First-principles data

compound & space group & system & method & remark & result \\
\hline
SnSi7 & P-4m2 & Al replacing Si (site 3 of 4), on 1 of 28 sublattice sites & WC & doubtful: it includes the strain energy of another functional's geometry & energy of substitution 0.7 eV \\
Cu2ZnO4 & Fddd & neutral F interstitial, 28-atom cell & DFT (PBE) & - & total spin magnetic moment of the cell 1 Bohr magnetons; largest local spin magnetic moment μ_spin 0.353 Bohr magnetons \\